First-principles data

r2SCAN+U run on Na3Mn(CO3)(PO4) (P21/m) finished: occupation n_2p per O atom = 5.0, centre of gravity of the occupied O 2p states with respect to the top of the valence band = -3.89 eV
r2SCAN run on Ga₃Ir₂La (Cmcm) finished: formation energy = -0.75 eV atom⁻¹
r2SCAN+rVV10 run on Y₄LaTe₆ (Cmcm) finished: minimum yttrium–tellurium bond distance d_min = 3.05 angstrom, minimum lanthanum–tellurium bond distance d_min = 3.21 angstrom
r2SCAN run on Rh₃Hf₂Ca (P4/mmm) finished: formation energy = -0.84 eV atom⁻¹